Formula & Space group & Method & Result \\
\hline
Br6 Hg1 Na2 Pb1 & No. 146 & r2SCAN+rVV10 shifted to the HSE06 gap & direct absorption onset at α = 1 μm⁻¹ 3.11 eV; calculated offset of the absorption onset above the band gap 0.40 eV; direct absorption onset at α = 10 μm⁻¹ 3.11 eV; coefficient of direct absorption for 589 nm light 0.00 per μm; ideal solar cell efficiency for a 0.5 μm thick absorber with direct absorption only 2.8 % \\
Eu1 Pd1 Zn1 & No. 62 & r²SCAN & V_zz at the Eu nucleus 3.00 ×10²¹ V/m²; EFG asymmetry parameter η at the Eu site 0.82; magnitude of the Eu quadrupole coupling constant 65.4 MHz; frequency of the uppermost Eu NQR line 17.8 MHz; V_zz at the Pd nucleus 6.46 ×10²¹ V/m²; EFG asymmetry parameter η at the Pd site 0.60 \\
Nb3 O6 Zr1 & No. 148 & r²SCAN & dE_g/dP -9.9 meV/GPa; calculated hydrostatic deformation potential of the gap (dE_g/dlnV) 1.46 eV; B 147 GPa \\
H1 I1 Na2 & No. 129 & r²SCAN & calculated bandgap 4.53 eV \\